First-principles data

r2SCAN meta-GGA gives the (10-10) surface of KNbS2 (space group P63/mmc) (ending in S over KNb) a vertical relaxation of surface sulfur (negative towards the centre of the slab) of -0.13 Å. r2SCAN+rVV10 gives a (210)-oriented SrGaAlTe<sub>4</sub> surface (space group P4/nbm, tetragonal) (top layer Te, then Te, Te, SrGaAl and Te) a vertical relaxation of surface tellurium (negative towards the centre of the slab) of 0.10 Å. r2SCAN+rVV10 gives a (001)-oriented chalcopyrite zinc tin diarsenide surface (space group I-42d, tetragonal) (top layer a half-occupied layer of As, then ZnSn) a vertical relaxation of surface arsenic (negative towards the centre of the slab) of 0.07 Å. r2SCAN+rVV10 gives a (10-1)-oriented hafnium triselenide surface (space group P2<sub>1</sub>/m, monoclinic) (top layer Se, then 2 Se) a vertical relaxation of surface selenium (negative towards the centre of the slab) of 0.03 Å. r2SCAN meta-GGA gives a (10-10)-oriented wurtzite copper(I) hydride surface (top layer CuH, then CuH) a vertical relaxation of surface copper (negative towards the centre of the slab) of -0.41 Å and a vertical relaxation of surface hydrogen (negative towards the centre of the slab) of 0.16 Å. r2SCAN meta-GGA gives a (10-1)-oriented Mn<sub>3</sub>Al<sub>2</sub>Si<sub>3</sub> surface (space group P-1, triclinic) (top layer MnAl, then Si) a vertical relaxation of surface aluminum (negative towards the centre of the slab) of 0.04 Å and a vertical relaxation of surface manganese (negative towards the centre of the slab) of -0.23 Å. r2SCAN+rVV10 gives a (101)-oriented AgZn<sub>2</sub>InTe<sub>4</sub> surface (space group I-42m, tetragonal) (top layer a half-occupied layer of Ag, then Te) a vertical relaxation of surface silver (negative towards the centre of the slab) of -0.93 Å. r2SCAN meta-GGA predicts that a (100)-oriented Y<sub>3</sub>Ag<sub>2</sub>Al<sub>3</sub> surface (space group Cmcm, orthorhombic) (top layer Y<sub>3</sub>Ag<sub>2</sub>Al<sub>3</sub>, then Y<sub>3</sub>Ag<sub>2</sub>Al<sub>3</sub>) has a vertical relaxation of surface yttrium (negative towards the centre of the slab) of -0.12 Å and a vertical relaxation of surface silver (negative towards the centre of the slab) of -0.04 Å.